Computed values

Hf3TaAl2C2 (space group P3m1) by PET-MAD-S 1.6 (machine-learned potential) → volume 15.8 Å³ per atom